DFT results

- Nb3N5 [Cmcm]: the RPA on formation and cohesion (on r²SCAN's orbitals) RPA-calculated E_form -0.82 eV/atom, RPA atomization energy per atom 6.41 eV/atom
- TcGe [P2_13]: the RPA on formation and cohesion (on r²SCAN's orbitals) RPA-calculated E_form -0.21 eV/atom, RPA atomization energy per atom 5.61 eV/atom